A surface Ti atom (bonded to 8 Si, and to O of the adsorbate; 0.2 Å above the adsorbate-free surface's top heavy atom) beside intact adsorbed OH on bare C54-TiSi2(001) (coverage 0.64 per nm²) was studied in r²SCAN ΔSCF on r²SCAN+rVV10 geometries (remark: its lab check passed, but had no case like this; the thin slab distorts; the surface is metastable, as it has a lower form; its calibration, in a metal, may not carry over), where its core-level Ti 2p3/2 binding energy (from the Fermi level, calibrated to one measured line) equals 454.47 eV.
A surface Ti atom (bonded to 5 N, and to As of the adsorbate; 0.1 Å below the adsorbate-free surface's top heavy atom) beside intact adsorbed AsH3 on clean TiN(100) surface (coverage 0.86 per nm²) was studied in RPBE ΔSCF on r²SCAN+rVV10 geometries (remark: its lab check passed, but had no case like this; its calibration, in a metal, may not carry over), where its core-level Ti 2p3/2 binding energy (from the Fermi level, calibrated to one measured line) equals 454.76 eV.